First-principles data

At the PET-MAD-S 1.6 (machine-learned potential) level, a sulfur dopant on a carbon site (S$_{\mathrm{C}}$) (next to 2 Hf and 4 Ta) in HfTa$_{4}$C$_{5}$ (space group I4/m) (1 out of 15) shows a substitution energy of 0.6 eV. At the DFT-PBEsol level, Se substituting for F in Cs3SO4F (space group P-43m) (1 in 4) shows a substitution energy of 5.8 eV. According to hybrid DFT (HSE06), F substituting for O (site 2 of 10) in TaNb3O10 (space group P1) (1 in 20) (remark: doubtful: it includes the strain energy of another functional's geometry) has a substitution energy of -0.5 eV. According to PET-OMAD-S (machine-learned potential), Ga substituting for Pt (next to 3 Pt and 3 Te) in mitrofanovite Pt3Te4 (space group R-3m) (1 in 12) has a substitution energy of 0.3 eV.